| Crystal | Symmetry | Case | Theory | Remark | Formation energy E_f [eV] |
|---|---|---|---|---|---|
| MgZn₅S₅Se | R3m | neutral Zn self-interstitial (Znᵢ), relative to the pure elements, supercell of 36 atoms | MACE-MPA-0 (machine-learned potential) | - | 2.55 |
| Si₆C | R3m | neutral Si self-interstitial (Siᵢ), 42-atom simulation cell, Si-rich chemical potentials | DFT (PBEsol) | - | 0.38 |
| Sr6IrRh | Amm2 | neutral C interstitial, 24-atom cell, from the pure elements | r²SCAN+D3(BJ) | doubtful | 0.73 |
| ScAu₂Al | Fm3̄m | neutral antisite Al on the Sc sublattice (Al_Sc), relative to the pure elements, supercell of 32 atoms | DFT (PBEsol) | - | 1.77 |